First-principles data

Zr2HgAl (Amm2) was studied in PET-OMat-S (machine-learned potential), where its Hill shear modulus equals 51.02 GPa, its Hill Young's modulus E_H equals 131.7 GPa, its E − E(P4/mmm) equals 42.09 meV atom⁻¹, its VRH Poisson's ratio equals 0.290, its v_L (polycrystal) equals 4.609 km s⁻¹ and its transverse sound velocity v_t of the polycrystalline aggregate equals 2.505 km s⁻¹.
Within MACE-MPA-0 (machine-learned potential), HfNbAg (I4mm) is found to have a Hill shear modulus of 24.83 GPa, a Hill Young's modulus E_H of 69.74 GPa, an elastic stiffness coefficient c11 of 184.2 GPa, an elastic stiffness coefficient c12 of 77.22 GPa, an elastic stiffness coefficient c13 of 100.9 GPa and an elastic stiffness coefficient c33 of 164.7 GPa.
UCd (P4/mmm) was studied in PET-OMat-S (machine-learned potential), where its Hill shear modulus equals 49.05 GPa, its Hill Young's modulus E_H equals 118.9 GPa, its elastic stiffness coefficient c11 equals 155.1 GPa, its elastic stiffness coefficient c12 equals -15.48 GPa, its elastic stiffness coefficient c13 equals 56.05 GPa and its elastic stiffness coefficient c33 equals 125.5 GPa.
Within MACE-MPA-0 (machine-learned potential), TiIrCoCu (F-43m) is found to have a Hill shear modulus of 44.62 GPa, a Hill Young's modulus E_H of 124.6 GPa, an elastic stiffness coefficient c11 of 215.1 GPa, an elastic stiffness coefficient c12 of 192.5 GPa, an elastic stiffness coefficient c44 of 101.0 GPa and a VRH Poisson's ratio of 0.396.
C26H12F6P2S4 (P-1) was studied in PET-MAD-S 1.6+D3(BJ) (machine-learned potential), where its Hill shear modulus equals 4.70 GPa, its Hill Young's modulus E_H equals 12.37 GPa and its VRH Poisson's ratio equals 0.316.
Within MACE-MPA-0 (machine-learned potential), ordered Cs0.25Rb0.75GdO2 (R-3m) is found to have a Hill shear modulus of 41.26 GPa, a Hill Young's modulus E_H of 104.4 GPa, an elastic stiffness coefficient c11 of 155.2 GPa, an elastic stiffness coefficient c12 of 47.38 GPa, an elastic stiffness coefficient c13 of 32.28 GPa and an elastic stiffness coefficient c33 of 135.5 GPa.
Cu5Ni3 (Cmmm) was studied in EAM (force field), where its Hill shear modulus equals 67.83 GPa, its Hill Young's modulus E_H equals 173.2 GPa, its VRH Poisson's ratio equals 0.277, its v_L (polycrystal) equals 4.960 km s⁻¹, its transverse sound velocity v_t of the polycrystalline aggregate equals 2.756 km s⁻¹ and its elastic Debye temperature θ_D equals 405.1 K.
InZr4TiN4 (Cm) was studied in PET-OMAD-S (machine-learned potential), where its Hill shear modulus equals 71.05 GPa, its Hill Young's modulus E_H equals 187.4 GPa, its VRH Poisson's ratio equals 0.319, its v_L (polycrystal) equals 6.203 km s⁻¹, its transverse sound velocity v_t of the polycrystalline aggregate equals 3.197 km s⁻¹ and its elastic Debye temperature θ_D equals 442.8 K.
Cu2SiSe3 (Cc) was studied in r²SCAN, where its Hill shear modulus equals 31.84 GPa, its Hill Young's modulus E_H equals 83.22 GPa, its VRH Poisson's ratio equals 0.307, its v_L (polycrystal) equals 4.668 km s⁻¹ and its transverse sound velocity v_t of the polycrystalline aggregate equals 2.464 km s⁻¹.
RhTeBr (P3m1) was studied in LDA, where its Hill shear modulus equals 17.54 GPa, its Hill Young's modulus E_H equals 45.31 GPa, its elastic stiffness coefficient c11 equals 104.3 GPa, its elastic stiffness coefficient c12 equals 39.08 GPa and its elastic stiffness coefficient c13 equals 23.61 GPa.
Within EAM (force field), Ta5WCo4 (P4/mmm) is found to have a Hill shear modulus of 45.34 GPa, a Hill Young's modulus E_H of 125.1 GPa, an elastic stiffness coefficient c11 of 187.8 GPa, an elastic stiffness coefficient c12 of 170.6 GPa, an elastic stiffness coefficient c13 of 156.0 GPa and an elastic stiffness coefficient c33 of 219.9 GPa.
CdTiPt6 (P4/mmm) was studied in PET-OMat-S (machine-learned potential), where its Hill shear modulus equals 76.25 GPa, its Hill Young's modulus E_H equals 203.1 GPa, its elastic stiffness coefficient c11 equals 274.1 GPa, its elastic stiffness coefficient c12 equals 165.4 GPa, its elastic stiffness coefficient c13 equals 163.3 GPa and its elastic stiffness coefficient c33 equals 275.2 GPa.
Within GGA-PBEsol, Ga4P3Bi (I-42m) is found to have a Hill shear modulus of 42.77 GPa, a Hill Young's modulus E_H of 106.5 GPa, an elastic stiffness coefficient c11 of 110.4 GPa, an elastic stiffness coefficient c12 of 49.09 GPa and an elastic stiffness coefficient c13 of 50.07 GPa.
Within SevenNet-0 (machine-learned potential), Ta2Ti2WRu3 (P4mm) is found to have a Hill shear modulus of 36.80 GPa, a Hill Young's modulus E_H of 103.9 GPa, an elastic stiffness coefficient c11 of 252.4 GPa, an elastic stiffness coefficient c12 of 176.9 GPa, an elastic stiffness coefficient c13 of 173.8 GPa and an elastic stiffness coefficient c33 of 214.2 GPa.
Mo2GaC (P-6m2) was studied in MACE-MPA-0 (machine-learned potential), where its Hill shear modulus equals 86.37 GPa, its Hill Young's modulus E_H equals 227.8 GPa, its E − E(P63/mmc) equals 62.46 meV atom⁻¹, its VRH Poisson's ratio equals 0.319, its v_L (polycrystal) equals 6.056 km s⁻¹ and its transverse sound velocity v_t of the polycrystalline aggregate equals 3.123 km s⁻¹.
Within PET-MAD-S 1.6 (machine-learned potential), Rb2MgGeS4 (I-42m) is found to have a Hill shear modulus of 15.49 GPa, a Hill Young's modulus E_H of 39.05 GPa, an elastic stiffness coefficient c11 of 50.37 GPa, an elastic stiffness coefficient c12 of 11.04 GPa, an elastic stiffness coefficient c13 of 9.12 GPa and an elastic stiffness coefficient c33 of 93.24 GPa.
Within PET-OMAD-S (machine-learned potential), Ba4Zn3Al (Pmm2) is found to have a Hill shear modulus of 9.61 GPa, a Hill Young's modulus E_H of 25.13 GPa, a VRH Poisson's ratio of 0.308, a v_L (polycrystal) of 2.707 km s⁻¹, a transverse sound velocity v_t of the polycrystalline aggregate of 1.426 km s⁻¹ and an elastic Debye temperature θ_D of 146.6 K.
Within MACE-MPA-0 (machine-learned potential), TiW4 (Fmmm) is found to have a Hill shear modulus of 109.5 GPa, a Hill Young's modulus E_H of 289.5 GPa, a VRH Poisson's ratio of 0.322, a v_L (polycrystal) of 5.075 km s⁻¹, a transverse sound velocity v_t of the polycrystalline aggregate of 2.603 km s⁻¹ and an elastic Debye temperature θ_D of 343.8 K.
Within EAM (force field), Co2Pd2Ni (I4mm) is found to have a Hill shear modulus of 54.84 GPa, a Hill Young's modulus E_H of 148.8 GPa, an elastic stiffness coefficient c11 of 262.9 GPa, an elastic stiffness coefficient c12 of 109.3 GPa, an elastic stiffness coefficient c13 of 156.5 GPa and an elastic stiffness coefficient c33 of 190.8 GPa.
Within PET-OMat-S (machine-learned potential), Cd3Zn3S2Te4 (P3m1) is found to have a Hill shear modulus of 16.87 GPa, a Hill Young's modulus E_H of 44.69 GPa, an elastic stiffness coefficient c11 of 62.23 GPa, an elastic stiffness coefficient c12 of 33.15 GPa, an elastic stiffness coefficient c13 of 27.22 GPa and an elastic stiffness coefficient c33 of 83.60 GPa.
KPN2 (Fd-3m) was studied in PET-MAD-S 1.6+D3(BJ) (machine-learned potential), where its Hill shear modulus equals 114.9 GPa, its Hill Young's modulus E_H equals 285.6 GPa, its elastic stiffness coefficient c11 equals 267.8 GPa, its elastic stiffness coefficient c12 equals 143.9 GPa, its elastic stiffness coefficient c44 equals 173.6 GPa and its VRH Poisson's ratio equals 0.243.
Within PET-MAD-S 1.6 (machine-learned potential), Al6P3AsSb2 (P3m1) is found to have a Hill shear modulus of 37.15 GPa, a Hill Young's modulus E_H of 93.88 GPa, an elastic stiffness coefficient c11 of 118.3 GPa, an elastic stiffness coefficient c12 of 41.23 GPa, an elastic stiffness coefficient c13 of 34.32 GPa and an elastic stiffness coefficient c33 of 139.9 GPa.
Mo3GeSi5 (I4mm) was studied in SevenNet-l3i5 (machine-learned potential), where its Hill shear modulus equals 88.49 GPa, its Hill Young's modulus E_H equals 231.9 GPa, its elastic stiffness coefficient c11 equals 273.9 GPa, its elastic stiffness coefficient c12 equals 201.1 GPa, its elastic stiffness coefficient c13 equals 112.2 GPa and its elastic stiffness coefficient c33 equals 441.8 GPa.
Within r²SCAN, CdGeCl6 (R-3) is found to have a Hill shear modulus of 17.36 GPa, a Hill Young's modulus E_H of 44.04 GPa, an elastic stiffness coefficient c11 of 49.14 GPa, an elastic stiffness coefficient c12 of 15.28 GPa and an elastic stiffness coefficient c13 of 23.50 GPa.
UAsSe (I4/mmm) was studied in SevenNet-l3i5 (machine-learned potential), where its Hill shear modulus equals 44.66 GPa, its Hill Young's modulus E_H equals 113.9 GPa, its elastic stiffness coefficient c11 equals 135.8 GPa, its elastic stiffness coefficient c12 equals 62.78 GPa, its elastic stiffness coefficient c13 equals 53.98 GPa and its elastic stiffness coefficient c33 equals 148.9 GPa.
Pb2CdSnTe4 (Cmme) was studied in PET-OMat-S (machine-learned potential), where its Hill shear modulus equals 18.68 GPa, its Hill Young's modulus E_H equals 48.41 GPa, its highest zone-center phonon frequency of the computed cell equals 116.0 1/cm, its ΔE vs. I4/mmm order equals -9.697 meV atom⁻¹, its VRH Poisson's ratio equals 0.296 and its v_L (polycrystal) equals 2.984 km s⁻¹.
Within PET-OMat-S (machine-learned potential), CdZnTiSe4 (I-4) is found to have a Hill shear modulus of 12.37 GPa, a Hill Young's modulus E_H of 31.78 GPa, an elastic stiffness coefficient c11 of 36.50 GPa, an elastic stiffness coefficient c12 of 17.59 GPa, an elastic stiffness coefficient c13 of 19.37 GPa and an elastic stiffness coefficient c33 of 36.04 GPa.
Ni9ZnSn2 (P4/mmm) was studied in PET-OMat-S (machine-learned potential), where its Hill shear modulus equals 69.97 GPa, its Hill Young's modulus E_H equals 184.2 GPa, its elastic stiffness coefficient c11 equals 229.3 GPa, its elastic stiffness coefficient c12 equals 132.4 GPa, its elastic stiffness coefficient c13 equals 140.6 GPa and its elastic stiffness coefficient c33 equals 220.5 GPa.
Within GGA-PBEsol, K4ThS4 (C2/m) is found to have a Hill shear modulus of 11.21 GPa, a Hill Young's modulus E_H of 28.80 GPa, a VRH Poisson's ratio of 0.284, a v_L (polycrystal) of 3.553 km s⁻¹ and a transverse sound velocity v_t of the polycrystalline aggregate of 1.950 km s⁻¹.
Within PET-OMat-S (machine-learned potential), Ta2Ru7Co (P3m1) is found to have a Hill shear modulus of 80.14 GPa, a Hill Young's modulus E_H of 216.9 GPa, an elastic stiffness coefficient c11 of 389.1 GPa, an elastic stiffness coefficient c12 of 188.5 GPa, an elastic stiffness coefficient c13 of 155.5 GPa and an elastic stiffness coefficient c33 of 438.4 GPa.
Within HSE, ordered TiFeRhIn0.5Al0.5 (P-4m2) is found to have a Hill shear modulus of 133.0 GPa, a Hill Young's modulus E_H of 327.7 GPa, an elastic stiffness coefficient c11 of 384.5 GPa, an elastic stiffness coefficient c12 of 96.42 GPa, an elastic stiffness coefficient c13 of 129.1 GPa and an elastic stiffness coefficient c33 of 356.4 GPa.
Ta2Cu (Fmmm) was studied in MACE-MPA-0 (machine-learned potential), where its Hill shear modulus equals 52.48 GPa, its Hill Young's modulus E_H equals 141.7 GPa, its VRH Poisson's ratio equals 0.350, its v_L (polycrystal) equals 3.972 km s⁻¹, its transverse sound velocity v_t of the polycrystalline aggregate equals 1.910 km s⁻¹ and its elastic Debye temperature θ_D equals 251.8 K.